DFT (r2SCAN) predicts that Hf at the Σ11 (332) symmetric tilt grain boundary about [1-10] in bcc Mo (solute swapped for a Mo atom 0.7 Å from the plane of the boundary, one per 0.93 nm² of boundary area) (remark: this method missed its lab check) has a segregation energy from a substitutional site in bulk Mo (negative if bound) of 0.79 eV.